| crystal | symmetry | system | theory | remark | formation enthalpy [eV] |
|---|---|---|---|---|---|
| InAl5N5P | Cm, No. 8 | neutral N vacancy (site 4 of 5), 36-atom cell, from the pure elements | PBEsol | - | 2.37 |
| LaCu2GeSi | I4mm | neutral Cu-on-La antisite, 25-atom cell, from the pure elements | PET-MAD-S 1.6 (machine-learned potential) | - | 4.62 |
| Y3Sc5N8 | C2/m, No. 12 | neutral Sc vacancy (site 1 of 3), 32-atom cell, from the pure elements | PBEsol | doubtful | 9.83 |
| Ga6Al2AsSb7 | P3m1, No. 156 | neutral As on the Al site (site 1 of 2), 48-atom cell, from the pure elements | SevenNet-l3i5 (machine-learned potential) | - | 1.13 |
| LiPtIn2 | Fm-3m, No. 225 | neutral Pt vacancy, 32-atom cell, from the pure elements | MACE-MPA-0 (machine-learned potential) | - | 2.07 |
| HfAt4 | P-1 | neutral At vacancy (1-fold site), 30-atom cell, Hf-rich | HSE06+D3(BJ) | doubtful: it includes the strain energy of another functional's geometry | 1.33 |
| Hf2Nb2CN3 | P4/mmm, No. 123 | neutral C vacancy, 32-atom cell, from the pure elements | HSE06 | doubtful: it includes the strain energy of another functional's geometry | 0.41 |
| ordered PtSe1.6Te0.4 | P3m1, No. 156 | neutral Pt on the Te site (site 1 of 2), 45-atom cell, from the pure elements | rVV10 | doubtful | 0.89 |
| SnGe4S4Se | Cm | neutral S vacancy (site 4 of 4), 30-atom cell, from the pure elements | HSE06 | doubtful: it includes the strain energy of another functional's geometry | 1.42 |
| Sr2MgGa7 | P-4m2 | neutral Ga vacancy (site 2 of 5), 30-atom cell, from the pure elements | PET-OMat-S (machine-learned potential) | - | 0.75 |
| In2Ga5AlP8 | P3m1, No. 156 | neutral In vacancy (site 1 of 2), 48-atom cell, from the pure elements | LDA | doubtful: it includes the strain energy of another functional's geometry | 3.48 |
| BaBe2ZnB2O6F2 | P-3 | neutral B-on-Be antisite, 42-atom cell, from the pure elements | PBEsol | - | 4.21 |
| In7As2Sb5 | C2/m, No. 12 | neutral In vacancy (site 1 of 4), 42-atom cell, from the pure elements | MACE-MPA-0 (machine-learned potential) | - | 0.58 |
| GeBi4S7 | Cm, No. 8 | neutral Bi vacancy (site 4 of 4), 36-atom cell, from the pure elements | PET-OMat-S (machine-learned potential) | doubtful: it includes the strain energy of another functional's geometry | 1.41 |
| LaIrAuAl5 | Imm2, No. 44 | neutral Ir vacancy, 32-atom cell, from the pure elements | r²SCAN | - | 3.25 |
| LaScSn6 | P4/mmm, No. 123 | neutral La vacancy, 32-atom cell, from the pure elements | PET-MAD-S 1.6 (machine-learned potential) | - | 2.90 |
| Ta3NbP4 | Imm2 | neutral P vacancy (next to 1 Nb and 5 Ta), 32-atom cell, from the pure elements | HSE06 | doubtful: it includes the strain energy of another functional's geometry | 4.70 |
| Cd5Hg2S6Se | Imm2, No. 44 | neutral S on the Hg site (next to 4 S), 28-atom cell, from the pure elements | HSE06 | doubtful: it includes the strain energy of another functional's geometry | 2.03 |
| In3GaSe2S2 | Cm | neutral In vacancy (next to 1 Ga, 1 S and 2 Se), 24-atom cell, from the pure elements | r2SCAN+D3(BJ) | - | 3.29 |
| La4Pt3Au | Pmm2, No. 25 | neutral La vacancy (next to 4 Au and 3 Pt), 32-atom cell, from the pure elements | r²SCAN | - | 2.75 |
| Sr3Mg4Au4 | Immm, No. 71 | neutral Mg on the Sr site (14-fold site), 33-atom cell, from the pure elements | r²SCAN | - | 1.49 |
| Ga3Al2N2As3 | Cm, No. 8 | neutral Ga vacancy (site 3 of 3), 40-atom cell, from the pure elements | optB86b-vdW | doubtful: it includes the strain energy of another functional's geometry | 1.87 |
| Ta3Nb3AsP5 | P1, No. 1 | neutral Nb on the P site (site 2 of 5), 48-atom cell, from the pure elements | HSE06 | doubtful: it includes the strain energy of another functional's geometry | 4.95 |
| Cd6SSeTe4 | Cm, No. 8 | neutral Te vacancy (site 2 of 4), 24-atom cell, from the pure elements | PBEsol | - | 2.58 |